Simulation summary

With DFT-r2SCAN, we obtain for a dilute Si solute in Zr4GaC3 (P63/mmc) a Si solution enthalpy of -1.00 eV, an enthalpy of dissolution per Si atom at saturation of 0.35 eV and a relaxation volume of the Si solute of -2.2 Å³.
With DFT-r2SCAN, we obtain for a dilute Si dopant in monoclinic Fe3Co7 (C2/m) a Si solution enthalpy of -0.94 eV, an enthalpy of dissolution per Si atom at saturation of 0.28 eV and a relaxation volume of the Si solute of -0.8 Å³.
Calculations on a dilute Si solute in MoRu3 (P-6m2) with DFT-r2SCAN yield a Si solution enthalpy of -1.12 eV, an enthalpy of dissolution per Si atom at saturation of 0.31 eV and a relaxation volume of the Si solute of -3.0 Å³.
With DFT-r2SCAN, we obtain for a dilute Si dopant in rhombohedral Zr3N (R-3c) a Si solution enthalpy of -0.18 eV, an enthalpy of dissolution per Si atom at saturation of 2.29 eV and a relaxation volume of the Si solute of 16.9 Å³.